DFT results

ωB97M-V/SMD//B3LYP-D4 with no outer waters run on [Fe(H₃SiO₄)₂(H₂O)₄]+ in water, octahedral, sextet, ligand bound by 2 O, protonated at O ×6; ligand, in any protonation state: silicate finished: lowest Wiberg bond order from Fe to the ligand's O = 0.49, highest Wiberg bond order from Fe to the ligand's O = 0.50, smallest Wiberg bond order among the Fe–OH2 bonds = 0.17, WBI_max(Fe–OH₂) = 0.20